## Na2O4Os in P-62m, under biaxial strain of -2.4% in the (0001) plane
DFT-PBE results
remark: doubtful: the gap is so narrow that the bands may be inverted
electron effective mass m*: 8.55 m0

## ordered AlAs0.5Sb0.5 in P3m1
PET-OMat-S+D3(BJ) (machine-learned potential) results
heat of formation: -0.19 eV atom⁻¹